formula; symmetry; system; theory; remark; result
Rh5CuAl4; P4/mmm; -; DFT-PBEsol; without LO-TO splitting; maximum zone-center phonon frequency (no LO-TO splitting) 406 cm⁻¹
Lu3CuAg2O6; C2/m, monoclinic; -; hybrid DFT (HSE06); -; "D_calc 8.062 g/cm3; nearest-neighbor distance averaged over all atoms 2.040 angstrom; cell parameter a 5.957 angstrom; unit-cell parameter b 10.29 angstrom; unit-cell parameter c 6.359 angstrom; lattice parameter β (conventional cell) 108.0 degrees"
Heusler-type Mn3Si; -; -3.6% uniaxial strain parallel to [001]; DFT-PBEsol; doubtful; lowest Γ-point phonon frequency excluding acoustic modes (imaginary reported as negative) 225.2 cm⁻¹
Ti3Ir2CoAl3; P-62m, hexagonal; -; r²SCAN+rVV10; -; average volume per atom 14.5 Å^3/atom
ordered Hg0.4Zn0.6S; R3m, rhombohedral; +1% uniaxial strain parallel to [11-20]; DFT (r2SCAN); -; "strain energy per atom 0.435 meV/atom; uniaxial stress (tension positive) 0.632 GPa"
Y3Sc2InN6; C2/m, monoclinic; +1.2% uniaxial strain parallel to [010]; DFT-PBEsol; -; average volume per atom 13.1 Å^3/atom
HfRh2Cu; P4/mmm, tetragonal; -; DFT (r2SCAN); -; "in-plane ρλ product 9.481 10⁻¹⁶ Ω m²; ρ × λ parallel to the c axis 16.87 10⁻¹⁶ Ω m²"
CoCu4; C2/m, monoclinic; -; DFT (r2SCAN); -; magnetization M 0.37 μB/atom